Within harmonic transition-state theory on r2SCAN+rVV10//rev-vdW-DF2, the elementary step SiHN(CH3)2* + * → SiN(CH3)2* + H* on TaSi2(10-12) with Si termination (remark: the same calculation in rev-vdW-DF2 missed its lab check on barriers) is found to have a log10(k_1/s⁻¹), forward step, T = 200 °C of 12.6, a log10(k_1/s⁻¹), forward step, T = 300 °C of 12.9, a log10(k_1/s⁻¹), forward step, T = 400 °C of 13.1 and a log10 of the site-normalized backward rate constant in s⁻¹ at unit coverages, 300 °C of 10.0.